Formula & Symmetry & Functional & Imaginary refractive index k of the film at 365 nm & Index of refraction of the film at 365 nm \\
\hline
MnGa₂ & P4/mmm & r²SCAN+rVV10, with independent particles & 2.68 & 2.79 \\
Ti₂V & I4/mmm & r²SCAN, with independent particles & 3.03 & 3.22 \\